DFT results

With DFT-PBE, we obtain for a (100)-oriented film of ordered Zr<sub>0.5</sub>Ti<sub>0.5</sub>Si (slab thickness of about 8 Å, indexed in the ordered cell, Ti atoms nearest the surface replaced with Ta) an average nearest-neighbor distance ⟨d<sub>NN</sub>⟩ of 2.514 Å, a height difference Δz between the highest and lowest atoms of 5.839 Å and a d<sub>NN</sub> between a substituted site and the rest of the film of 2.495 Å.
With DFT-PBEsol, we obtain for a (110) film of GaAlN2 (about 8 Å thick ({100} on the underlying cubic axes), with Y for the outermost Al) an average nearest-neighbor distance ⟨d<sub>NN</sub>⟩ of 2.043 Å, a height difference Δz between the highest and lowest atoms of 7.691 Å and a d<sub>NN</sub> between a substituted site and the rest of the film of 2.165 Å.
Calculations on a sheet of PbSiAs2 [R3m] (2 layers) with PBE+D3(BJ) yield an average nearest-neighbor distance ⟨d<sub>NN</sub>⟩ of 2.462 Å, a height difference Δz between the highest and lowest atoms of 13.63 Å and an average layer spacing d<sub>avg</sub> of 8.721 Å.
With DFT-PBE, we obtain for the α-cristobalite silicon dioxide (001) surface (film thickness 7.1 Å) an average nearest-neighbor distance ⟨d<sub>NN</sub>⟩ of 1.599 Å, a z<sub>max</sub> − z<sub>min</sub> of the slab's atomic positions of 6.320 Å and a shortest interatomic distance d<sub>min</sub> of 1.533 Å.
Calculations on the Y<sub>2</sub>HfSiO<sub>7</sub> (010) surface [Cm] (film thickness 4.6 Å) with DFT-PBEsol yield an average nearest-neighbor distance ⟨d<sub>NN</sub>⟩ of 1.848 Å, a z<sub>max</sub> − z<sub>min</sub> of the slab's atomic positions of 3.384 Å and a shortest interatomic distance d<sub>min</sub> of 1.623 Å.
Calculations on the Na<sub>4</sub>IrO<sub>4</sub> (001) surface [I4/m] (film thickness 7.0 Å) with DFT-PBEsol yield an average nearest-neighbor distance ⟨d<sub>NN</sub>⟩ of 2.077 Å, a z<sub>max</sub> − z<sub>min</sub> of the slab's atomic positions of 4.740 Å and a shortest interatomic distance d<sub>min</sub> of 1.913 Å.
Calculations on the ordered CdS<sub>0.5</sub>Se<sub>0.5</sub> (11-20) surface [P3m1] (film thickness 6.4 Å) with DFT-PBE yield an average nearest-neighbor distance ⟨d<sub>NN</sub>⟩ of 2.538 Å, a z<sub>max</sub> − z<sub>min</sub> of the slab's atomic positions of 4.715 Å and a shortest interatomic distance d<sub>min</sub> of 2.472 Å.
With DFT-PBEsol, we obtain for the trigonal tellurium (0001) surface [P3<sub>1</sub>21] (film thickness 9.9 Å) an average nearest-neighbor distance ⟨d<sub>NN</sub>⟩ of 2.805 Å and a z<sub>max</sub> − z<sub>min</sub> of the slab's atomic positions of 7.294 Å.